DFT results

DFT (r2SCAN) predicts that Ti3Mo13 in Amm2 has an average volume per atom of 16 Å³/atom.
DFT (r2SCAN) gives MnCo2Ir in Pmmm an average volume per atom of 12 Å³/atom.
DFT (r2SCAN) predicts that Zn2TiMoN4 in R3m has an average volume per atom of 10 Å³/atom.
r2SCAN+rVV10 gives Pd2HfTaSe6 in C2/m an average volume per atom of 23 Å³/atom.